{"formula": "Ga7InTe2Se6", "sg": "P3m1", "xc": "r2SCAN+D3(BJ)", "cell volume per atom [Å^3/atom]": 26.5}
{"formula": "Cd2Zn2HgSTe4", "sg": "P1", "case": "50% unlike-species pairs, P1 ordering", "xc": "HSE06 hybrid DFT", "cell volume per atom [Å^3/atom]": 30.5}
{"formula": "GaSH", "sg": "P1", "xc": "HSE06+D3(BJ)", "computed bandgap energy [eV]": 3.14}
{"formula": "Na2CrO4", "sg": "R-3", "xc": "r2SCAN meta-GGA", "remark": "without LO-TO splitting", "ω_max(Γ) [cm^-1]": 972}
{"formula": "HgPbTe2", "sg": "P-4m2", "xc": "MACE-MPA-0 (machine-learned potential)", "cell volume per atom [Å^3/atom]": 43.3}
{"formula": "Al2In4P5As", "sg": "P3m1", "xc": "r2SCAN meta-GGA", "cell volume per atom [Å^3/atom]": 24.3}
{"formula": "MoPt3", "sg": "Pm-3m", "case": "+0.75% biaxial strain in the (001) plane", "xc": "HSE06 hybrid DFT", "computed bandgap energy [eV]": 0.00}
{"formula": "spinel MgV2O4", "sg": "Fd-3m", "xc": "PBEsol+DMFT", "remark": "not the ground state", "computed bandgap energy [eV]": 0.00}
{"formula": "LaPdIn", "sg": "P-6m2", "xc": "DFT (PBEsol)", "cell volume per atom [Å^3/atom]": 24.0}
{"formula": "Sn6H16O4P2", "sg": "P-1", "case": "-0.75% isotropic strain within the (100) plane", "xc": "rVV10", "remark": "doubtful: it relaxed to a cell whose proportions differ from the given one's by over 8%", "directionally averaged hole effective mass (harmonic mean) [m_0]": 1.344, "E_strain [meV/atom]": 0.140, "avg. in-plane stress (+ = tension) [GPa]": -0.206}
{"formula": "Ga3LiCa", "sg": "I-4m2", "case": "uniaxially strained by -4.5% along [100]", "xc": "r2SCAN meta-GGA", "computed bandgap energy [eV]": 0.00}
{"formula": "TlMg5Ag4", "sg": "P4/mmm", "case": "+3% isotropic strain within the (001) plane", "xc": "r2SCAN meta-GGA", "lattice strain Δd/d_0 of the (001) planes [%]": -3.982}